First-principles data

According to PBE, rhombohedral Ti₄WC₅ [R3̄m] (under biaxial strain of +1.6% in the (0001) plane, other dimensions fixed) has a mean distance to the nearest neighbour of 2.186 Å, a shortest distance from W to its first shell of neighbours of 2.191 Å and a longest distance from W to its first shell of neighbours of 2.191 Å. According to LDA, trigonal Ga₃AlN₃As [P3m1] has a density of states within about 0.2 eV of the Fermi level of 0.160 states/eV per atom. At the PBEsol level, rhombohedral CdZrO₃ [R3c] (-3% uniaxial strain parallel to [11̄00]) shows a hole mass (harmonic mean over directions) of 2.227 m_e, an energy relative to the unstrained cell of 7.046 meV/atom and a uniaxial stress, positive in tension of -5.718 GPa. At the HSE06@PBE level, a sheet of WTe2 (+1.6% uniaxial strain in its plane, at right angles to a shortest lattice vector, other dimensions held) shows a calculated smallest direct gap of 1.552 eV. At the PBE level, alpha-NiS [P63/mmc] (+2.4% shear strain between [11-20] and [1-100]) shows a mean distance to the nearest neighbour of 2.359 Å, a shortest distance from S to its first shell of neighbours of 2.359 Å and a longest distance from S to its first shell of neighbours of 2.397 Å. At the PBEsol level, rhombohedral GaBNSb [R3m] (at 12 GPa) shows a volume of 13.7 Å³ per atom. According to optB88-vdW, C15 TiCo₂ (-3% uniaxial strain parallel to [001]) (remark: doubtful: it includes the strain energy of another functional's geometry) has an energy relative to the unstrained cell of 11.89 meV/atom. According to PET-OMat-S (machine-learned potential), R-Nb₂O₅ (+1% uniaxial strain parallel to [100]) has an energy relative to the unstrained cell of 0.730 meV/atom and a uniaxial stress, positive in tension of 1.593 GPa. According to PBEsol, 2H-CuAlO₂ (under biaxial strain of +2.4% in the (0001) plane, other dimensions fixed) has a mean distance to the nearest neighbour of 1.884 Å, a shortest distance from Cu to its first shell of neighbours of 1.866 Å and a longest distance from Cu to its first shell of neighbours of 1.866 Å. At the WC level, orthorhombic Hf₃Nb₅N₈ [Pmm2] (remark: doubtful: it includes the strain energy of another functional's geometry) shows a formation energy of -1.76 eV per atom. According to LDA, pyrite-type ZnSe2 [Pa-3] has a shear modulus (Hill average) of 32.98 GPa, a Young's modulus (Hill average) of 86.28 GPa, an elastic constant C11 of 105.7 GPa, an elastic constant C12 of 59.60 GPa and an elastic constant C44 of 41.95 GPa. According to PBE, trigonal AuTlSeTe [P3m1] (at 2 GPa) has a lattice constant a of 4.428 Å, a lattice constant c of 7.318 Å, a density of 8.122 g/cm³, a mean distance to the nearest neighbour of 2.678 Å and a mean distance from the Tl site to its 4 nearest neighbours of 2.874 Å. At the PBEsol level, hexagonal ThPt₅ [P6/mmm] (remark: without LO-TO splitting) shows a highest zone-center phonon of 239 cm⁻¹. According to AM05, orthorhombic In₃GaAlP₅ [Imm2] has an electron effective mass of 0.12 electron masses. According to AM05, NaBiSeTe [P3m1] has a volume of 36.5 Å³ per atom. According to PBE, monoclinic GaAlAsP [Pm] has an electron effective mass of 0.31 electron masses.